compound, space group, case, method, result
hexagonal Ti2AlN (titanium aluminum nitride), #194, Cr interstitial, RPBE on r2SCAN geometries, local magnetic moment on Cr 2.09 μ_B
hexagonal NbB2 (niobium diboride), #191, "vacancy-mediated Cr diffusion, substituting for Nb, as a complex with a vacant Nb site", PBEsol on r2SCAN geometries, Cr magnetic moment at the saddle point 0.63 μ_B
trigonal Ta2N (ditantalum nitride), #162, "vacancy-mediated Cr diffusion, substituting for Ta, as a complex with a vacant Ta site", PBEsol on r2SCAN geometries, Cr magnetic moment in the lowest-energy configuration 0.91 μ_B
hexagonal Ti5Si3 (pentatitanium trisilicide), #193, Si-site Cr, optB86b-vdW on r2SCAN geometries, local magnetic moment on Cr 0 μ_B